When a neutral W vacancy (site 2 of 4) in W4MoS7Se3 [Cm] (30-atom cell, from the pure elements) is calculated with r2SCAN+rVV10, the formation energy is 5.70 eV.
We ran MACE-MPA-0 (machine-learned potential) on a neutral Ba vacancy (site 2 of 2) in lithium barium ruthenium oxide LiBa3Ru2O9 [P-3m1] (30-atom cell, from the pure elements) and found that its formation energy is 6.97 eV.
We ran HSE on a neutral Cu antisite on the Pd site (13-fold site) in palladium copper germanide Pd6Cu2Ge [P-62m] (27-atom cell, from the pure elements) (remark: doubtful: it includes the strain energy of another functional's geometry) and found that its formation energy is 0.17 eV.
When a neutral Ge vacancy (site 3 of 3) in barium platinum palladium germanide Ba2Pt3PdGe4 [P-4m2] (30-atom cell, from the pure elements) is calculated with HSE (remark: doubtful: it includes the strain energy of another functional's geometry), the formation energy is 0.98 eV.
We ran HSE06+D3(BJ) on a neutral S vacancy (site 3 of 4) in ZrSn4S4Se6 [P3m1] (45-atom cell, from the pure elements) (remark: doubtful: it includes the strain energy of another functional's geometry) and found that its formation energy is 1.79 eV.
When the neutral K self-interstitial in potassium copper selenide KCu3Se2 [C2/m] (36-atom cell, from the pure elements) is calculated with LDA (remark: doubtful: it includes the strain energy of another functional's geometry), the formation energy is 0.92 eV.
When a neutral interstitial N atom in calcium nickel copper silicide Ca2Ni3CuSi2 [P3m1] (32-atom cell, from the pure elements) is calculated with r2SCAN+rVV10 (remark: doubtful), the formation energy is -0.20 eV.
We ran r²SCAN on a neutral interstitial F atom in indium gallium aluminum antimonide In3Ga3Al2Sb8 [Cm] (48-atom cell, from the pure elements) and found that its formation energy is -2.55 eV.
We ran TM on a neutral vanadium antisite on the W site (site 2 of 2) in W2V2S7Se [P3m1] (36-atom cell, from the pure elements) (remark: doubtful: it includes the strain energy of another functional's geometry) and found that its formation energy is -0.15 eV.
We ran HSE on a neutral In vacancy (next to 2 Co and 8 In) in CoIn8 [P31m] (27-atom cell, In-rich) (remark: doubtful: it includes the strain energy of another functional's geometry) and found that its formation energy is 0.89 eV.
When a neutral Sb vacancy (site 2 of 6) in InGa7As2Sb6 [P1] (32-atom cell, from the pure elements) is calculated with LDA (remark: doubtful: it includes the strain energy of another functional's geometry), the formation energy is 3.24 eV.
When a neutral interstitial H atom in ordered Mg0.25Cd0.75O [Cmmm] (32-atom cell, from the pure elements) is calculated with r²SCAN, the formation energy is 1.12 eV.
We ran MS0 on a neutral Sr vacancy in BaSrPBr [R3m] (28-atom cell, from the pure elements) (remark: doubtful: it includes the strain energy of another functional's geometry) and found that its formation energy is 4.44 eV.
When a neutral Al vacancy (next to 8 Al and 4 V) in VMn2Al5 [I4/mmm] (32-atom cell, from the pure elements) is calculated with r²SCAN (remark: doubtful), the formation energy is 1.59 eV.
We ran HSE on a neutral Pd vacancy in cesium palladium hydride Cs2PdH4 [P42/mnm] (28-atom cell, from the pure elements) and found that its formation energy is 2.49 eV.
When a neutral O vacancy in barium scandium iridium oxide BaScIrO6 [P312] (27-atom cell, from the pure elements) is calculated with MACE-MPA-0 (machine-learned potential), the formation energy is 1.29 eV.